3C-SiC, substitutional iron impurity at the silicon site, with 1 × 10²⁰ cm⁻³ of charge-neutral defects
functional: r²SCAN + T-matrix and Boltzmann transport
remark: this method missed its lab check; may not be converged in the phonon mesh
lattice thermal conductivity κ$_{L}$ at 300 K in the mass-only approximation for defect scattering: 323 W m⁻¹ K⁻¹
lattice thermal conductivity κ$_{L}$ at 300 K including only the force-constant perturbation of the defect: 415 W m⁻¹ K⁻¹

Sr$_{2}$TiO$_{4}$ in the Ruddlesden-Popper structure with 1 substitutional Ca on the Sr sublattice per 4-formula-unit cell, stress-free, space group Cm, the ideal Ruddlesden-Popper cell's axes a ≤ b
functional: DFT-PBEsol
remark: the same calculation in PBEsol on the r2SCAN+rVV10 structure missed its lab check
ε$_{∞}$ along a: 5.13
clamped-ion permittivity along the b axis: 5.12
ε$_{∞}$ (E ∥ c): 4.83

gas-phase dissociative ionization e⁻ + SiCpH → SiCp⁺ + H + 2 e⁻
functional: B2GP-PLYP-D3(BJ)//ωB97X-D3(BJ)
remark: not checked against measurements
thermochemical threshold at 0 K: 8.00 eV

MFM capacitor of tetragonal (P4mm) PbTiO$_{3}$ (001) with its Ni-terminated NiAl(001) top and bottom electrodes shorted, 17 cation layers, PbO-terminated, CsCl-type NiAl strained to match the film, abrupt interfaces, single domain
functional: r²SCAN+rVV10
remark: not checked against measurements
zero-field polarization along the film normal for the mid-film geometry: 84.0 μC cm⁻²
electric displacement field at the center of the film: 82.7 μC cm⁻²
out-of-plane strain at the film center relative to bulk with the same in-plane lattice parameters: -1.0 %
mean out-of-plane polar cation–anion off-centring in the bulk material: 0.41 Å

WC (P-6m2), randomly placed C vacancies, 11.8 per 100 lattice sites, or 24% of the C sites
functional: DFT-PBEsol
root-mean-square displacement of atoms from their ideal lattice positions: 0.13 Å
largest principal strain against the perfect crystal at equal volume (in any cell, uncertain by up to 2 points): 2.1 %

(101) surface of α-cristobalite SiO$_{2}$ with a single-silanol density of 4.9 nm⁻², Hf atom (in Cl3H2Hf2O3; bonded to 3 O, and to 2 O of the surface) of the adsorbed product of the step Hf-O-H* + HfCl4 → Hf-O-HfCl3* + HCl (earlier: HfCl4 binds at O-H and loses Cl as HCl, then H2O replaces the grafted group's Cl with OH, releasing HCl (three times)), coverage 0.61 × 10¹⁴ cm⁻²
functional: PBEsol ΔSCF on r²SCAN+rVV10 geometries
remark: not checked against measurements; the product may have lower forms; less sure for a transition metal in a compound
ΔE$_{B}$(Hf 4f7/2) relative to Hf bound to 4 Cl in HfCl$_{4}$(g): -1.18 eV

dissociation of adsorbed CH$_{3}$OH into CH$_{2}$OH* and H* on Al-terminated RuAl(100)
functional: r²SCAN+rVV10//rev-vdW-DF2
remark: the same calculation in rev-vdW-DF2 missed its lab check
E$_{TS}$ − E$_{IS}$, with the adsorbed reactant as initial state: 1.49 eV
transition-state energy relative to the gas-phase reactant: 0.64 eV

the reaction MoOI* → MoO* + I* on Si-terminated tetragonal MoSi2(112)
functional: RPBE//rev-vdW-DF2
E$_{TS}$ − E$_{IS}$, with the adsorbed reactant as initial state: 0.43 eV

COH* → CO* + H* on Ni(111)
functional: rev-vdW-DF2
remark: not checked against measurements
ΔE$_{r}$ (each adsorbed species calculated separately): -1.00 eV

the reaction SiI2N(CH3)2* → N(CH3)2* + SiI2* on Si-terminated Mo3Si(110)
functional: RPBE//rev-vdW-DF2
E$_{TS}$ − E$_{IS}$, with the adsorbed reactant as initial state: 0.86 eV

cleavage of the Zr–O bond of Zr(OH)$_{3}$–OSi(OH)$_{3}$, a molecular model of zirconium silicate, by H$_{2}$O$_{2}$ in aqueous solution with retention of the O–O linkage, 3 additional explicit water molecules, 1 M etchant, pathway in which the metal first binds the incoming group
functional: ωB97M-V/C-PCM//B3LYP-D4
remark: this method missed its lab check; includes the metal's uptake of water; the metal may hold too few waters; forms with a further bridge, which can be much lower, were left out
ΔG of INT3 vs. separated reactants (bond intact, new ligand other than H2O on the metal, 25 °C): -32.2 kJ mol⁻¹
fourth transition-state free energy with respect to infinitely separated reactants (zirconium–oxygen bond cleavage, 25 °C): -12.2 kJ mol⁻¹
free energy of the product complex with respect to the isolated reactants at 25 °C: -9.6 kJ mol⁻¹

an O vacancy in amorphous In-Ga-Zn oxide (In:Ga:Zn = 2:1:1), mean over 3 sites with 1 In + 2 Ga around the O site
functional: DFT-HSE06
remark: a learned potential made the glass; not checked against measurements
minimum activation energy for a single vacancy jump, charge state +2: 0.64 eV

a-HfO$_{2}$ slab with 6.7 surface OH per nm², reaction [C6H13S]* + Hf(NMe2)4 → NMe2* + [C6H13S]Hf(NMe2)3 (Hf(NMe2)4 = tetrakis(dimethylamido)hafnium) at a full inhibitor layer of hexanethiol (bound by HexSH + OH* → C6H13S* + H2O; 4.2 per nm²), less one molecule per cell,, at a gas pressure of 10 Pa, in a 1.19 nm² simulation cell
functional: transition-state theory on rev-vdW-DF2//r²SCAN+rVV10
remark: not checked against measurements; from a constrained structure, not a true saddle; in the adsorbed product the ligand only bridges to the surface; one patch of a glass that a learned potential made; the constraint may raise the top; with estimated vibrations
log k$_{b}$ (base 10, backward reaction, s⁻¹) at 250 °C: 10.0

ML MoS$_{2}$ atop polar ML α-In$_{2}$Se$_{3}$, √7×√7 on 2×2 cells, rotated by 19°, the polar layer strained to fit, as the polar layer's dipole switches from away from MoS2 to toward it
functional: HSE06-D3(BJ) on r²SCAN+rVV10 geometries
remark: not checked against measurements
energy change per unit area: 1.33 meV Å⁻²
variation of the out-of-plane electrostatic potential step Δφ (upper vacuum minus lower vacuum): 2.535 V

clean (111) surface of iridium, surface Ir atom (bonded to 9 Ir, and to F of the adsorbate; level with the adsorbate-free surface's top heavy atom; one of 2 alike) beside reacted XeF2 (split into Xe (on Ir) and 2 × F (on Ir)), coverage 0.98 × 10¹⁴ cm⁻²
functional: RPBE ΔSCF on r²SCAN+rVV10 geometries
remark: its lab check passed, but had no case like this; other products may be lower
E$_{B}$(Ir 4f7/2) (E$_{F}$ = 0, calibrated to one experimental line): 60.91 eV
ΔBE(Ir 4f7/2) vs. the substrate peak: 0.10 eV

bare Si(100), with buckled dimers (p(2×2)), band of the umbrella of CH3 bonded to N (mixed with the antisymmetric deformation of CH3 bonded to Si; 2 modes per cell) at the reacting site after the step SiMe3(NMe2) → SiMe3* + NMe2*, 1.2 nm² cell
functional: r²SCAN+rVV10
remark: the product may have lower forms
harmonic wave number of the lowest-energy mode in the band: 1427 1/cm
harmonic vibrational frequency of the band's highest mode: 1456 1/cm

the aqueous cleavage of the Si-H bond of SiH3-H by HF, 3 further explicit waters, etchant at 1 mol/L, associative path
functional: r²SCAN-D4/SMD//B3LYP-D4
remark: this method missed its lab check
Gibbs free energy barrier at 25 °C (largest rise from the reactants or any preceding minimum): 76.7 kJ mol⁻¹
log10 of the pseudo-first-order Eyring rate constant per bond in s⁻¹ at 25 °C and 1 mol/L etchant: -0.7

gas-phase ion-pair formation e⁻ + MgMe(NH2) → MgMe⁺ + NH2⁻ + e⁻
functional: B2GP-PLYP-D3(BJ)//ωB97X-D3(BJ)
remark: not checked against measurements
thermochemical threshold at 0 K: 9.51 eV

bare W(110), reaction ZrCp(NMe2)3 → C11H22N3Zr* + H* (by C-H scission; ZrCp(NMe2)3 = (cyclopentadienyl)tris(dimethylamido)zirconium), 1.13 nm² cell
functional: r²SCAN+rVV10
remark: crowded by its periodic images
d$_{TS}$(C–H) of the bond cleaved in the reaction: 1.46 Å
lower bound on the magnitude of the imaginary vibrational frequency at the transition state: 1120 1/cm
zero-point energy difference between the transition state and the separated reactants: -0.10 eV

amorphous In-Ga-Zn oxide (In:Ga:Zn = 1:1:4), Zn atom (bonded to 4 O; 3.61 Å from the defect) at an O vacancy (charge 0; the missing O was bonded to 1 In, 1 Ga and 2 Zn; nearest metals Ga at 1.6 Å, Zn at 1.7 Å, In at 2.4 Å, Zn at 2.6 Å and Zn at 3.3 Å)
functional: LAK on r²SCAN geometries
remark: such values missed their lab check; a learned potential made the glass
⁶⁷Zn quadrupolar coupling constant C_Q: 14.8 MHz

diffusion of C along the (10-12)[1-210] symmetric tilt GB in hcp Ru
functional: DFT-PBEsol
remark: the same calculation in r2SCAN missed its lab check
segregation energy relative to the most stable site in bulk Ru (negative = favourable): -0.84 eV

MoFCl + F⁻ channel of DEA to gaseous MoF$_{2}$Cl
functional: PBE0-D3(BJ)//ωB97X-D3(BJ)
remark: not checked against measurements
thermochemical threshold at 0 K: 2.01 eV

O adatom on freestanding monolayer 1T-ZrS$_{2}$
functional: DFT-HSE06
remark: the same atoms are lower as another defect; not checked against measurements
E^f[D^0] with O$_{2}$(g) as the reservoir: -0.42 eV

a-Al$_{2}$O$_{3}$ slab with 7.2 surface OH per nm², reaction C6H6N* + H2O → aniline + OH* at a full inhibitor layer of aniline (bound by aniline + OH* → C6H6N* + H2O; 4.5 per nm²), lateral cell area: 1.11 nm²
functional: r²SCAN+rVV10
remark: one patch of a glass that a learned potential made; the slab has a lower form
q$_{Bader}$ of the reacting Al atom at the transition state: 2.56 e
q$_{Bader}$ of the reacting N atom at the transition state: -1.44 e
q$_{Bader}$ of the reacting O atom at the transition state: -1.31 e
q$_{Bader}$ of the reacting H atom at the transition state: 0.58 e

amorphous indium gallium oxide with an atomic In:Ga ratio of 1:5, Ga atom (neighbours O at 1.85, 1.89, 1.92, 1.97 and 2.11 Å; nearest metal Ga at 2.91 Å; 4.99 Å from the defect) at an O vacancy (charge +1; the missing O was bonded to 1 In and 3 Ga; nearest metals Ga at 1.9 Å, Ga at 2.2 Å, Ga at 2.3 Å, In at 2.5 Å and Ga at 3.4 Å)
functional: LAK on r²SCAN geometries
remark: not checked against measurements; a learned potential made the glass; the isotropic part lacks core polarization; this form is never the stable one in HSE06
⁶⁹Ga Fermi-contact hyperfine constant: 96.0 MHz
principal value of A(⁶⁹Ga) with the smallest magnitude: 93.0 MHz
⁶⁹Ga HFC tensor principal value of intermediate magnitude: 93.0 MHz
largest-magnitude principal component of the gallium-69 hyperfine interaction: 103 MHz

cerium-doped Hf$_{0.5}$Zr$_{0.5}$O$_{2}$ in the polar Pca2_1 phase, Ce on 6.25% of cation sites, (001) film, -2% biaxial strain, Hf$_{15}$Zr$_{15}$Ce$_{2}$O$_{64}$ SQS cell, homogeneous polarization switching with polar and spacer layers interchanged
functional: HSE06 on r²SCAN+rVV10 geometries
remark: not checked against measurements
activation barrier for ferroelectric switching: 47.3 meV per formula unit

the gas-phase dissociative ionization e⁻ + ReO3Cl → ReO3⁺ + Cl + 2 e⁻
functional: ωB97M-V//ωB97X-D3(BJ)
remark: not checked against measurements
thermochemical threshold at 0 K: 14.83 eV

Ge, vacancy–fluorine complex (V$_{Ge}$–F$_{i}$), M$_{tot}$ = 0 μ_B at q = +1, M$_{tot}$ = 1 μ_B at q = 0
functional: DFT-r2SCAN
remark: one charge would lose its carrier to a band; such barriers missed their lab check, and real ones can be far lower
classical activation energy for hole capture at charge 0, from the CC diagram: 0.10 eV
nonradiative hole capture barrier in the Marcus approximation, charge state 0 before capture: 0.10 eV

gaseous FeI(CO)2, name: dicarbonyliodoiron
functional: ωB97M-V without VV10//ωB97X-D3(BJ)
remark: not checked against measurements
isotropic static electronic polarizability: 15.1 Å3

gas-phase reaction GeH3(NMe2) → GeH3 + NMe2
functional: ωB97M(2)//PBE0-D3(BJ)
remark: not checked against measurements
bond strength as the dissociation enthalpy at T = 298 K: 304.7 kJ mol⁻¹

Co1 Si2 (Fm-3m), substitutional manganese impurity at the cobalt site, rich limits from the elemental reference phases or the onset of spontaneous vacancy formation, neglecting secondary compound phases
functional: DFT-r2SCAN
remark: not checked against measurements
Mn impurity formation energy in the Co-rich limit, referenced to bulk Mn: 1.37 eV
Mn impurity formation energy in the Si-rich limit, referenced to bulk Mn: 0.14 eV

PSG with a cation fraction P/(P + Si) of 1/9 (model Si$_{32}$P$_{4}$O$_{74}$), one NO molecule, transition-state structure in a ring of 9 Si, 1 P and 10 O atoms at the bottleneck of a single cell, with a closest contact of 2.53 Å (N–O), centered 1.48 Å from the nearest atom in the unperturbed amorphous network
functional: r²SCAN+rVV10
remark: the glass is a bond-switching model; the search can miss sites where the gas takes an electron or reacts
total Bader charge of the molecule: -0.04 e
retained fraction of the free molecule's spin moment, m/m$_{free}$: 0.96
intramolecular bond length: 1.163 Å
maximum atomic displacement of the glass: 1.61 Å
strain energy E$_{strain}$ of the host glass: 0.51 eV